First-principles data

Compound & Space group & System & Method & Remark & Top optical phonon [cm⁻¹] \\
\hline
AgCuSn4 & No. 123 & - & r2SCAN & without LO-TO splitting & 142 \\
MgZr2C & No. 194 & - & MACE-MPA-0 (machine-learned potential) & without LO-TO splitting & 460 \\
InGa2AlP4 & No. 111 & - & MACE-MPA-0 (machine-learned potential) & without LO-TO splitting & 396 \\
W3MoS3Se5 & No. 156 & - & r2SCAN+D3(BJ) & without LO-TO splitting & 422 \\
Pt3Ni2Au & No. 123 & at 7.5 GPa & SevenNet-0 (machine-learned potential) & without LO-TO splitting & 231 \\
rock-salt titanium carbide & No. 225 & - & PET-MAD-S 1.6 (machine-learned potential) & without LO-TO splitting & 469 \\
Ag3PS4 & Pmn21 & +1.5% biaxial strain in the (001) plane, other dimensions held & r2SCAN & without LO-TO splitting & 521 \\
corundum V2O3 & R-3c & -2% biaxial strain in the (10-10) plane & r2SCAN & doubtful; without LO-TO splitting & 584 \\